1. cubic molybdenum (Mo) (space group Im-3m, #229), Si_Mo-H_i pair, 108-site supercell: RPBE on rescaled r²SCAN geometries (remark: not checked against measurements; only an order of magnitude, with no vibrational entropy) log10 of the equilibrium pairing constant (the pairs' concentration over the product of the lone atoms', all per host atom, in dilute solution at 100 °C) 1.6, log10 of the equilibrium pairing constant (the pairs' concentration over the product of the lone atoms', all per host atom, in dilute solution at 400 °C) 1.4